Simulation summary

When the band of the O-C stretch of CH3 bonded to O (2 modes per cell) at the reacting site after the step O-H* + Si(nPr)(OMe)3 → O-Si(nPr)(OMe)2* + MeOH on (101)-oriented alpha-cristobalite SiO₂ with 4.9 Q3 Si-OH surface sites per nm² (1.6 nm² cell) is calculated with r²SCAN+rVV10 (remark: such values missed their lab check in r2SCAN+rVV10; the product may have lower forms), the intensity-weighted harmonic frequency ΣI_iω_i/ΣI_i is 1090 cm⁻¹ and the ω_harm (D in place of H) is 1099 cm⁻¹.